Simulation summary

Calculations on Na$_2$CdCl$_4$ [Cmmm, orthorhombic] with WC yield a calculated band gap of 3.96 eV.